With HSE06 hybrid DFT, we obtain for Ga replacing In (GaIn) in Mg₈Ag₂In in #44 (substituted fraction x = 1/4) a DOS near EF (about ±0.4 eV) of 0.280 states/eV per atom. Calculations on Mo₃Ni in #223 with HSEsol yield a DOS near EF (about ±0.4 eV) of 0.775 states/eV per atom. Calculations on Y6InTe5 in C2/m with DFT (PBEsol) yield a DOS near EF (about ±0.4 eV) of 0.423 states/eV per atom. With N12, we obtain for Zr₃O in #167 a DOS near EF (about ±0.4 eV) of 0.649 states/eV per atom. Calculations on Cu2Al3 in P-3m1 with BEEF-vdW yield a DOS near EF (about ±0.4 eV) of 0.267 states/eV per atom. Calculations on a neutral Sn self-interstitial (Snᵢ) in SrZnGa₂Sn in #44 (supercell of 25 atoms) with optB88-vdW yield a DOS near EF (about ±0.4 eV) of 0.320 states/eV per atom. Calculations on a neutral Ti-site vacancy (VTi) (site 1 of 2) in Ti₆ZnBi in #187 (supercell of 24 atoms) with MN15-L yield a DOS near EF (about ±0.4 eV) of 1.087 states/eV per atom. Calculations on CaLaAuCu in #216 with r2SCAN meta-GGA yield a DOS near EF (about ±0.4 eV) of 0.650 states/eV per atom.